Calculated properties

compound, space group, system, theory, remark, result
amorphous Si3N4 bearing fluorine and NH in a rearranged geometry, -, "one impact of a neutral 15 eV Ar atom, impact along the surface normal, aimed at 0.1 Å from the centre of the broadest gap between the top-lying atoms, b = 0.24 Å relative to H 1.7 Å below the top and b = 0.37 Å relative to N 2.5 Å below the top, slab at 0 K, depths from the host's highest atom, sign negative above it", r2SCAN molecular dynamics, "the total energy wasn't well conserved; one trajectory, not a mean; a learned potential made the glass", instantaneous slab kinetic energy (t = 278.4 fs) 3.18 eV
wurtzite AlN with Sr on 8.33% of the cation sites and Si on 8.33% of the cation sites, -, "stress-free, one quasi-random Al40Sr4Si4N48 cell, uniform polarization reversal through the layered hexagonal structure", LDA, the same calculation in r2SCAN+rVV10 missed its lab check; real films switch at far lower fields, "E_c (intrinsic, max. path slope, forward) 33.4 MV/cm; intrinsic coercive field from max. dE/dP along the path, backward switching 33.9 MV/cm"
gas-phase ligand exchange MoH2(EtCp)2 + AlH3 → MoH3(EtCp) + AlH2(EtCp), -, -, PW6B95-D3(BJ)//ωB97X-D3(BJ), not checked against measurements; the saddle lies below the separated products, transition-state enthalpy relative to the separated reactants at 298 K for the triplet pathway 91.4 kJ/mol
Mo3Al, Pm-3n, "Au migration by the vacancy mechanism, on Mo's site, paired with a vacancy of Mo", r²SCAN, not checked against measurements, solute–vacancy binding enthalpy at 0 K (positive when the pair is bound) 1.41 eV
"Sb-doped GaAs (F-43m, 3.4×10²⁰ cm⁻³, 1.56% of As sites substituted)", -, "periodically repeated neutral dopants, lattice constants fixed at the undoped r2SCAN values, no SOC", TASK on r2SCAN geometries, not checked against measurements, "electron–dopant coupling strength (RMS matrix element × cell volume, Δk = 0.96 Å⁻¹, 0.43 eV from the CB edge) 51 eV Å³"
adsorbed Hf(CH3O)(CH3) on Hf/N-terminated HfN(100), -, -, RPBE//rev-vdW-DF2, the same calculation in rev-vdW-DF2 missed its lab check, "ΔE_form (ref. Hf(s), CH4(g), H2O(g), H2(g)) 0.99 eV"
Zn2SiO4 glass, -, "reaction Si-O + H2 → Si-H + H-O of one molecule with one Si-O bond, at the bond with the lowest TS energy found", PBE0-D3(BJ) on r2SCAN+rVV10 geometries, "barely checked against measurements; a learned potential made the glass; probably about 0.2 eV too low, to judge by coupled cluster on molecules; the search is unsure in glasses with a metal; reducing the cations instead may be far more favourable; a higher saddle may lie on the way; includes the molecule's move from another atom, where it may react more easily", activation energy E_a from the lowest-energy pre-reaction state at the bond 1.23 eV
reaction SiH4* + F* → SiH3* + HF* on Si-terminated MnP-type RhSi(011) (axes b < a < c) precovered with 10.1 F per nm², -, supercell area of 1.58 nm², harmonic transition-state theory on optB88-vdW//rev-vdW-DF2, "the same calculation in rev-vdW-DF2 missed its lab check on clean surfaces' barriers; the surface itself rearranges; the layer rearranges into a lower form than its reference; an adsorbed state may be short-lived; it may split as it lands; the layer has a lower arrangement that the search missed; the barrier may be too high, as the path starts above the reactants' lowest state; may include a further rebuilding of the surface", "log10 of the forward rate coefficient in s⁻¹ per surface site at 200 °C, for unit coverages of the reactants -13.6; log10 of the forward rate coefficient in s⁻¹ per surface site at 300 °C, for unit coverages of the reactants -9.0; log10 of the forward rate coefficient in s⁻¹ per surface site at 400 °C, for unit coverages of the reactants -5.7"
Al(CH3)2(a) + MoO2I2(a) → Al(CH3)2I(a) + MoO2I(a) on a Mo(111) surface, -, -, rev-vdW-DF2, "this method missed its lab check; a bond is so stretched that an adsorbate may be little more than its pieces; the barrier may be far too high, as the path may not begin at the reactant's lowest pose; the path's real top is probably higher; only an estimate, as no saddle converged", E_a relative to separately adsorbed reactants 1.55 eV
"clean NiSi(010) (Pnma setting, b the shortest axis)", -, "Br atom (in Br3Ti; bonded to Ti, and to Ni of the surface; one of 2 alike) of reacted TiBr4 (split into Br3Ti (on Ni and Si) and Br (on Si)), surface coverage 0.89 nm⁻²", PBEsol ΔSCF on r2SCAN+rVV10 geometries, "its lab check passed, but had no case like this; the thin slab distorts; the surface is metastable, as it has a lower form; other products may be lower", "Br 3d5/2 binding energy (referenced to the Fermi level, calibrated to one measured line) 69.02 eV"
the reaction Rh(EtCp)(cod)* + O* → Rh(cyclo[CH2CH2CHCHCH2CHCHCH])(EtCp)* + OH* on Rh(111) precovered with 7.6 O per nm², -, "1.57 nm² cell, cod: 1,5-cyclooctadiene", harmonic transition-state theory on optB88-vdW//rev-vdW-DF2, "the same calculation in rev-vdW-DF2 missed its lab check on clean surfaces' barriers; includes a transfer of charge that depends on the cell, and is probably overstated; the layer has a lower arrangement that the search missed; the layer rearranges into a higher form than its reference, and a lower one may exist; the search may have missed a lower arrangement of the layer; may be too fast, as any rise to the separated fragments isn't counted", "log10 of the forward rate coefficient in s⁻¹ per surface site at 200 °C, for unit coverages of the reactants 5.0; log10 of the forward rate coefficient in s⁻¹ per surface site at 300 °C, for unit coverages of the reactants 6.4; log10 of the forward rate coefficient in s⁻¹ per surface site at 400 °C, for unit coverages of the reactants 7.4"
hydroxylated m-HfO2(-111) (2.3 terminal OH and 2.3 μ-OH per nm²), -, "band of the bend of OH bonded to two Hf (the lower in wavenumber of 2 such; 2 modes per cell) at the reacting site before the step O-H* + Si2Cl6 → O-Si(SiCl3)Cl2* + HCl (SiCl3 = trichlorosilyl), 1.3 nm² surface cell", GGA-PBEsol, not checked against measurements, "infrared intensity I_⊥ (per cell, field perpendicular to the surface plane) 43 km/mol"
InAlP2 in the P-4m2 structure with 12.5% Mg occupancy of the In sublattice (1.4×10²¹ cm⁻³), -, "chemically ordered alloy, periodic neutral impurities, r2SCAN lattice of the undoped host, spin-orbit coupling neglected", LAK on r2SCAN geometries, the same calculation in HSE06 missed its lab check, rigid-band c-axis hole optical mass of the dopant-free host at the same carrier concentration 0.758 m_e; conductivity effective mass perpendicular to c for the undoped host with rigid bands at the same hole concentration 0.720 m_e
substitutional Nb at the Ir site 3.5 Å below the Si-terminated IrSi(011) surface, -, axes chosen so that b < a < c, rev-vdW-DF2, -, height h of Nb above the top atoms of the bare surface -3.31 Å; displacement Δr of Nb from its nominal lattice site 0.21 Å; Nb–Si nearest-neighbour distance 2.59 Å; Nb–Ir nearest-neighbour distance 2.69 Å; Bader charge on Nb 1.18 e; maximum host-atom displacement 0.29 Å
amorphous In-Zn oxide (In:Zn = 1:5), -, "Zn atom (bonded to 4 O at 1.90 to 2.10 Å), defect-free, quenched sample 3", HSE06 on r2SCAN geometries, such values missed their lab check; a learned potential made the glass, ⁶⁷Zn NQCC (C_Q) 20.6 MHz
low-cristobalite SiO2(101) carrying 4.9 single (Q³) SiOH groups per 100 Å², -, "reaction O-H* + Al2Me6 → O-Al2Me5* + CH4 (first ligand exchange), cell area 1.63 nm²", HSE06-D3(BJ)//r2SCAN+rVV10 with a ωB97M-V cluster correction, not checked against measurements, "binding energy of the reactant to the surface (negative if bound) -0.75 eV; reaction energy from separated reactants to separated products -2.62 eV; net energy change for adsorption plus surface reaction, starting from separated reactants and excluding product desorption -2.77 eV; volatile by-product desorption energy 0.16 eV"
splitting of SiH3CH3* into CH3* and SiH3* on the silicon-terminated (110) face of Mo3Si already carrying 17.7 adsorbed fluorine atoms per square nanometer, -, supercell area of 1.35 nm², RPBE//rev-vdW-DF2, "the surface itself rearranges; the layer rearranges into a higher form than its reference, and a lower one may exist; only an estimate, as no saddle converged; it binds differently on the clean surface", difference in gas-referenced transition-state energy between the covered and clean surfaces (covered − clean) 4.44 eV
Ni(111) with a terrace Cl coverage of 4.8 nm⁻², -, "etch step *NiCl + *Cl → NiCl2(g) (the Ni is an adatom, and takes Cl from the terrace), 0.83 nm² supercell", r2SCAN+rVV10, not checked against measurements; another form of the site takes a further ligand with no barrier; the open-shell product is less sure; the saddle may be that of another motion, "E_a,overall (largest rise from any state to a later one, incl. desorption) 2.82 eV"
ordered Hf0.5Zr0.5O2, Pc, "substitutional S on the O site (SO), at an O site coordinated by 2 Hf and 1 Zr (mean distance 2.11 Å), magnetic moment 1 μB in charge state +3 and 0 μB in charge state +2, metastable configuration in charge state +3", DD-r2SCAN, one charge is never the lowest (negative U); such values missed their lab check, "PL FWHM (0 K, electron capture, initial charge +3) 0.60 eV"
interstitial Ag in amorphous TiO2, -, mean over the most stable site of each cell, r²SCAN, not checked against measurements; a learned potential made the glass; charge or spin leaves the guest in some cells, transition level ε(2+/1+) measured from the VBM 0.75 eV
gaseous N2H4, -, name: hydrazine, G0W0@ωB97X-D3(BJ)//ωB97X-D3(BJ), not checked against measurements, "BE of occupied level 4 (levels counted from the highest, degeneracies grouped) 24.7 eV; BE of occupied level 5 (levels counted from the highest, degeneracies grouped) 29.9 eV"
a-In–Ga–Zn–O with cation ratio In:Ga:Zn = 1:4:1, -, "Ga atom (neighbours O at 1.83, 1.83, 1.86 and 1.97 Å; nearest metal Zn at 3.08 Å; 2.37 Å from the defect) at interstitial H (charge +1; as a hydroxyl; nearest metals Ga at 2.4 Å, Ga at 2.4 Å, Ga at 2.7 Å, In at 3.1 Å and Ga at 3.1 Å)", LAK on r2SCAN geometries, such values missed their lab check; a learned potential made the glass, ⁷¹Ga quadrupolar coupling constant C_Q 26.1 MHz; quadrupolar asymmetry parameter η_Q 0.29
interstitial carbon near the interface between nitrided SiO2 and 4H-SiC(11-20), -, "2.3 Å into the 4H-SiC from interface 2, bonded to 1 C + 1 N + 1 Si at charge +2, bonded to 4 Si at charge -1, Fermi level at the VBM of 4H-SiC, against graphite", r²SCAN, one site in one model; the defect moves or rebonds away from this site; its depth differs with its charge; not checked against measurements, defect formation energy in charge state -1 6.82 eV
polar orthorhombic (Pca21) HfO2 with Y on 3.12% of the cation sites and P on 3.12% of the cation sites, -, "fully relaxed, single Hf30YPO64 SQS", HSE06, -, "average clamped static dielectric constant 21.5; ε_a at fixed strain (static, long axis) 18.5; low-frequency dielectric constant along [010], clamped cell 22.6; κ along the polar axis c (static, fixed strain) 23.4"
second saddle point on the path by which F⁻ cleaves the Sn–O bond of the SnO2 model compound Sn(OH)3-OSn(OH)3 in water, -, "4 further explicit waters, etchant at 1 mol/L, a path on which the metal first binds the new group; at this point: Sn-O breaks", B3LYP-D4/C-PCM, -, Sn-O bond distance (bond to the leaving group) 3.185 Å; magnitude of the imaginary wavenumber 54 cm⁻¹
"indium zinc oxide (amorphous, 5 In per 1 Zn)", -, "In atom (bonded to 6 O; 2.74 Å from the defect) at an O vacancy holding one H (charge +1; as H on metal; the missing O was bonded to 4 In; nearest metals In at 2.0 Å, In at 2.4 Å, In at 2.5 Å, In at 2.7 Å and Zn at 3.1 Å)", r²SCAN, "not checked against measurements; a learned potential made the glass; without the cell's charged background, about 0.2 eV higher per unit of positive charge; with the core hole its sign may differ", "initial-state chemical shift of the In 1s binding energy from its mean in the defect-free film 0.58 eV; initial-state contribution to the In 1s binding energy shift, referenced to the same atom with no defect present 0.42 eV"
the gas-phase protolysis Nb(N(CH3)2)5 + CH3OH → Nb(N(CH3)2)4(CH3O) + HN(CH3)2, -, -, ωB97X-D3(BJ), -, distance between the Nb and N atoms of the reacting bond in the first reactant 2.03 Å; BO_Mayer(Nb–N) of the reacting bond in reactant 1 0.93; Hirshfeld charge q_Nb in reactant 1 0.85 e; reacting H-O bond distance in reactant 2 0.96 Å; Mayer bond order of the reacting H-O bond in the second reactant 0.98
H-terminated Ge(111) (one H per surface Ge atom), -, "etch step (*Ge)GeHF2 + HCl(g) → *GeH + GeHClF2(g) (HCl breaking the last Ge-Ge back bond), cell area 1.25 nm²", r2SCAN+rVV10, -, Ge-Cl distance at the transition state (a bond that the reaction forms) 2.60 Å; Ge-H distance at the transition state (a bond that the reaction forms) 1.88 Å; scissile Cl–H bond length in the transition structure 1.79 Å; TS bond distance of the Ge–Ge bond cleaved in the reaction 2.77 Å; lower limit on the imaginary-mode frequency ν_i at the saddle point 784 cm⁻¹
the reaction ScI3(g) + 5/2 SiH2Cl2(g) → ScSi(s) + 3/2 SiI2(g) + 5 HCl(g), -, -, CCSD(T) with measured sublimation enthalpies and rev-vdW-DF2's formation energy of the solid, -, enthalpy of reaction at 298 K 6.16 eV
amorphous In-Ga-Zn oxide (In:Ga:Zn = 2:1:3), -, "O atom (bonded to 2 In and 2 Zn; 3.59 Å from the defect) at interstitial H (charge +1; as a hydroxyl; nearest metals Zn at 2.4 Å, Ga at 2.4 Å, In at 2.4 Å, Zn at 2.6 Å and In at 2.7 Å)", HSE06 on r2SCAN geometries, such values missed their lab check; a learned potential made the glass; includes a lasting rearrangement of the glass, ¹⁷O C_Q 6.42 MHz
CH3OH* → CH3O* + H* on Ru(10-15) precovered with 8.9 O/nm², -, supercell area of 1.35 nm², harmonic transition-state theory on optB88-vdW//rev-vdW-DF2, "the same calculation in rev-vdW-DF2 missed its lab check on clean surfaces' barriers; the layer rearranges into a higher form than its reference, and a lower one may exist; the search may have missed a lower arrangement of the layer; any barrier to entering the layer is left out", "log10(s_r) at 300 °C, with s_r the reactive sticking coefficient without blocking by the layer -4.4"
wurtzite GaN, P63mc, "La on Ga's site, charge +1, 1 unpaired electron, no free-carrier scattering, 1e20 defects/cm³, averaged over directions", HSE06 (partly with r2SCAN force constants) + T-matrix and Boltzmann transport, "the same calculation in r2SCAN missed its lab check on dopants that give free carriers; leaves out scattering by the defect's spin or reorientation; rough, as its electronic state depends on the k-points", lattice thermal conductivity κ_L at 300 K in the mass-only approximation for defect scattering 146 W/(m K)